Computed values

Task: estimate the HSE06 result for Sb on Si's site next to interstitial Si in diamond cubic Si (Fd-3m) (charge 0, spin 1/2, about Cs symmetry, nucleus: Sb with 2 Si at 2.45 to 2.47 Å, part of the defect and with the most spin) (remark: the isotropic part lacks core polarization).
Answer: ¹²¹Sb HFC tensor principal value closest to zero -403 MHz, intermediate-magnitude principal value of the ¹²¹Sb hyperfine tensor -411 MHz and largest-magnitude principal component of A(¹²¹Sb) 555 MHz